Computed values

[r2SCAN+SOC] In6Ir (P4/mmm), biaxially strained by -3% in the (110) plane: mean density of states in a window of roughly ±0.2 eV centred on E_F = 0.433 states/eV per atom
[LDA] In4Se3S2 (C2/m): mean density of states in a window of roughly ±0.2 eV centred on E_F = 0.256 states/eV per atom
[LDA] NbTi3C2N2 (Pmm2): mean density of states in a window of roughly ±0.2 eV centred on E_F = 0.783 states/eV per atom, spin polarization ratio near the Fermi energy = 1.81 %, largest local spin magnetic moment μ_spin = 0.056 μ_B
[optB88-vdW] Pd2Cu2Zn (I4/mmm): mean density of states in a window of roughly ±0.2 eV centred on E_F = 0.247 states/eV per atom
[PBEsol] SiPb (Iba2): mean density of states in a window of roughly ±0.2 eV centred on E_F = 0.304 states/eV per atom
[r2SCAN] GaZn2Ir4Mg (P4/mmm): mean density of states in a window of roughly ±0.2 eV centred on E_F = 0.472 states/eV per atom
[r2SCAN-L] Mo2Si (I4/mmm): mean density of states in a window of roughly ±0.2 eV centred on E_F = 0.705 states/eV per atom, Fermi velocity averaged over the Fermi surface = 4.096 10⁵ m/s
[PBEsol] V2W3C2N3 (P-6m2): mean density of states in a window of roughly ±0.2 eV centred on E_F = 0.278 states/eV per atom, polycrystalline shear modulus in the Voigt-Reuss-Hill approximation = 246.5 GPa, aggregate Young's modulus Y (VRH) = 606.0 GPa, single-crystal elastic constant C11 = 687.4 GPa, single-crystal elastic constant C12 = 192.2 GPa, single-crystal elastic constant C13 = 192.2 GPa